Simulation summary

Formula & Case & Theory & Remark & Result \\
\hline
Au-doped Σ17(410)[001] symmetric tilt grain boundary in fcc Cu & Cu substitutional site, 1.1 Å off the boundary plane, 1 solute/0.79 nm² & r²SCAN & this method missed its lab check & energy of the segregated solute minus that of the solute on a substitutional site in bulk Cu -0.18 eV \\
interfacial Zn at coincident Cu(001)/TiN(001) & solute coverage 1 atom per 0.83 nm², 13:9 coincidence cell, 33.7° rotation, TiN strained 1.5% and 1.5% & GGA-PBEsol & not checked against measurements; an idealized interface, with no sites tried inside the TiN & segregation energy at the most stable site, relative to a substitutional site in bulk Cu (negative = favorable segregation) -0.14 eV \\